Calculated properties

According to r2SCAN meta-GGA, chalcopyrite MgSiP2 (space group I-42d) (+2.25% shear strain between [100] and [001]) has a static dielectric constant of 10.
At the DFT (PBEsol) level, monoclinic ordered In0.5Al0.25Ga0.25P0.75As0.25 (space group Cm, No. 8) (remark: doubtful) shows a static dielectric constant of 13.
At the r2SCAN meta-GGA level, MgCdZn3Se5 (space group Imm2) shows a static dielectric constant of 9.
According to DFT (PBEsol), tetragonal Li2InBr3 (space group P-4m2, No. 115) (at 4 gigapascals) has a static dielectric constant of 15.